Calculated properties

When ZnLuKS3 (space group Cmcm) is calculated with r2SCAN, the electron density of states mass is 0.77 m_e, the effective density of conduction states at 300 K is 1.7e+19 per cm³, the distance to the next conduction band is 0.31 eV, the hole mass is 0.83 m_e, the hole density of states mass is 1.4 m_e and the effective density of valence states at 300 K is 4.4e+19 per cm³.
When Pt3Sr2O8 (space group R-3m) is calculated with r2SCAN, the electron density of states mass is 7.8 m_e, the effective density of conduction states at 300 K is 5.5e+20 per cm³, the distance to the next conduction band is 0.46 eV, the hole mass is 2.2 m_e, the hole density of states mass is 2.2 m_e and the effective density of valence states at 300 K is 8.3e+19 per cm³.
We ran r2SCAN on SiO2 (space group P213) and found that its electron density of states mass is 0.55 m_e, its effective density of conduction states at 300 K is 1e+19 per cm³, its distance to the next conduction band is 2.66 eV, its hole mass is 3.5 m_e, its hole density of states mass is 16 m_e and its effective density of valence states at 300 K is 1.6e+21 per cm³.
We ran r2SCAN+rVV10 on HoGdCs2Se4 (space group P-3m1) and found that its electron density of states mass is 1.0 m_e, its effective density of conduction states at 300 K is 2.6e+19 per cm³, its distance to the next conduction band of its spin is 0.02 eV, its hole mass is 0.97 m_e, its hole density of states mass is 2.9 m_e and its effective density of valence states at 300 K is 1.2e+20 per cm³.
We ran r2SCAN on HgLiPO4 (space group I-4) and found that its electron density of states mass is 0.64 m_e, its effective density of conduction states at 300 K is 1.3e+19 per cm³, its hole mass is 7.4 m_e, its hole density of states mass is 22 m_e, its effective density of valence states at 300 K is 2.5e+21 per cm³ and its distance to the next valence band is 0.27 eV.
When LiTlInF6 (space group P312) is calculated with r2SCAN, the electron density of states mass is 2.9 m_e, the effective density of conduction states at 300 K is 1.2e+20 per cm³, the distance to the next conduction band of its spin is 4.02 eV, the hole mass is 1.6 m_e, the hole density of states mass is 1.9 m_e and the effective density of valence states at 300 K is 6.5e+19 per cm³.
We ran r2SCAN+rVV10 on NbAg3Te4 (space group P-43m) and found that its electron density of states mass is 2.4 m_e, its effective density of conduction states at 300 K is 9.3e+19 per cm³, its distance to the next conduction band is 0.28 eV, its hole mass is 0.58 m_e, its hole density of states mass is 1.4 m_e and its effective density of valence states at 300 K is 4.1e+19 per cm³.
When Cs5TlBr6 (space group C2/m) is calculated with r2SCAN+rVV10, the electron density of states mass is 2.4 m_e, the effective density of conduction states at 300 K is 9.1e+19 per cm³, the distance to the next conduction band is 0.20 eV, the hole mass is 7.3 m_e, the hole density of states mass is 9.8 m_e and the effective density of valence states at 300 K is 7.7e+20 per cm³.
We ran r2SCAN+rVV10 on C13H16N2O3Pd (space group P-1) and found that its electron density of states mass is 6.8 m_e, its effective density of conduction states at 300 K is 4.5e+20 per cm³, its distance to the next conduction band is 0.02 eV, its hole mass is 7.4 m_e, its hole density of states mass is 5.2 m_e and its effective density of valence states at 300 K is 3e+20 per cm³.
When NpPbNaCl6 (space group P-31c) is calculated with r2SCAN+rVV10, the electron density of states mass is 18 m_e, the effective density of conduction states at 300 K is 1.9e+21 per cm³, the distance to the next conduction band of its spin is 0.00 eV, the hole density of states mass is 20 m_e, the effective density of valence states at 300 K is 2.3e+21 per cm³ and the distance to the next valence band of its spin is 0.00 eV.
When Rb3HTe (space group Pm-3m) is calculated with r2SCAN+rVV10, the electron density of states mass is 0.91 m_e, the effective density of conduction states at 300 K is 2.2e+19 per cm³, the distance to the next conduction band is 0.00 eV, the hole mass is 1.4 m_e, the hole density of states mass is 3.0 m_e and the effective density of valence states at 300 K is 1.3e+20 per cm³.
We ran r2SCAN on PbKFr2F6 (space group Fm-3m) and found that its electron density of states mass is 3.6 m_e, its effective density of conduction states at 300 K is 1.7e+20 per cm³, its distance to the next conduction band of its spin is 4.43 eV, its hole mass is 17 m_e, its hole density of states mass is 15 m_e and its effective density of valence states at 300 K is 1.5e+21 per cm³.
We ran r2SCAN+U on CoTi3V2P6O24 (space group P1) and found that its electron density of states mass is 5.5 m_e, its effective density of conduction states at 300 K is 3.3e+20 per cm³, its distance to the next conduction band of its spin is 0.10 eV, its distance to the conduction bottom of the other spin is 0.14 eV, its hole density of states mass is 21 m_e and its effective density of valence states at 300 K is 2.5e+21 per cm³.
When C4H7ClN2Na2O4S (space group Imma) is calculated with r2SCAN+rVV10, the electron density of states mass is 4.0 m_e, the effective density of conduction states at 300 K is 2e+20 per cm³, the distance to the next conduction band is 0.40 eV, the hole mass is 3.4 m_e, the hole density of states mass is 5.4 m_e and the effective density of valence states at 300 K is 3.1e+20 per cm³.
We ran r2SCAN+U on MnKClF2 (space group P4/mmm) and found that its electron density of states mass is 0.49 m_e, its effective density of conduction states at 300 K is 8.5e+18 per cm³, its distance to the next conduction band of its spin is 0.89 eV, its hole mass is 6.3 m_e, its hole density of states mass is 15 m_e and its effective density of valence states at 300 K is 1.5e+21 per cm³.
When ScLiNaF5 (space group C2/c) is calculated with r2SCAN, the electron density of states mass is 7.7 m_e, the effective density of conduction states at 300 K is 5.4e+20 per cm³, the distance to the next conduction band is 0.03 eV, the hole mass is 6.9 m_e, the hole density of states mass is 6.6 m_e and the effective density of valence states at 300 K is 4.3e+20 per cm³.